Simulation summary

When ordered Sn0.25Si0.75O2 (Immm, no. 71) is calculated with DFT (r2SCAN) (remark: doubtful), the formation energy referenced to the P42/mnm phases of SnO2 and SiO2 is 131 meV/atom.

We ran DFT-PBEsol on SnSiO4 (I41md) (remark: doubtful: the cell and its end members may not have kept one structure) and found that its formation energy referenced to the P42/mnm phases of SnO2 and SiO2 is 119.6 meV/atom.